When a slab model of the monoclinic ZrO2 (001) surface (P21/c, free-standing, 6 cation layers) (dopants in the second cation layer: 1 La for Zr and 1 interstitial H in a bare 2×1 cell of 54 Å²) is calculated with r2SCAN on r2SCAN+rVV10 geometries (remark: not checked against measurements), the dopant solution energy (H2O and hexagonal La2O3 consumed, monoclinic ZrO2 formed) is -0.636 eV per La and the dopant-induced shift in the vacuum-level step ΔE_vac (dopant side minus far side) is -0.31 eV.